Computed values

When the recoil ejection of F from the surface of H-passivated Si(111) (initially one H per top-layer Si) with HF added at a coverage of 5.2 nm⁻² (8.741 eV primary knock-on atom F in the topmost position, 1 F–Si bond to the slab, directed along the normal toward vacuum, 1.15 nm² cell, 0 K, one simulation) is calculated with r2SCAN molecular dynamics, the backward pull on the F atom 71.68 fs into the trajectory is 0.34 eV/Å.